First-principles data

We ran PBEsol ΔSCF on r2SCAN+rVV10 geometries on a C atom (in C5MoO5; bonded to O and Mo; C-O 1.15 Å, C-Mo 1.96 Å) of the adsorbed product of the step Mo(CO)6 → Mo(CO)5* + CO on SiO2(101) (α-cristobalite, single SiOH: 4.9 nm⁻²) (coverage 0.61 per nm²) (remark: its lab check passed, but had no case like this; the product may have lower forms) and found that its binding energy E_b of the carbon 1s level with respect to the vacuum level of the surface without adsorbates (calibrated to one measured line) is 291.80 eV.